Simulation summary

Calculations on Al2GaB2P5 (Cm) with LDA yield an energy of mixing ΔE_mix (reference states: Al3B2P5 and Ga3B2P5, both in space group Imm2) of -1.374 meV atom⁻¹.